Simulation summary

At the r2SCAN+rVV10 level, a surface Si atom (bonded to 4 O, and to N of the adsorbate; 1.2 Å below the adsorbate-free surface's top heavy atom) beside the adsorbed product of the step O-AlMe2* + N2H4 → O-AlMe(NHNH2)* + CH4 (earlier: AlMe3 monomer binds at O-H and loses Me as CH4) on hydroxylated α-cristobalite SiO2(101) (single silanols, 4.9 OH/nm²) (surface coverage 0.61 nm⁻²) (remark: the product may have lower forms) shows a smallest bonded Si–O distance of 1.62 Å, a distance from Si to its farthest bonded O neighbor of 1.74 Å and a bond length between surface Si and adsorbate N of 2.07 Å.